DFT results

Compound, System, Theory, Remark, Transition level above valence band of amorphous InGa3Zn2O8 (+1/0) [eV]
Ga on Hf's site near the interface of amorphous HfO2 on amorphous InGa3Zn2O8, "0.8 Å into the amorphous HfO2 from interface 2, at a site bonded to 6 O", HISS, one site in one model; a metastable level in HSE06; involves a charge at which the stack's own anions bond to each other; the same calculation in HSE06 missed its lab check, 2.49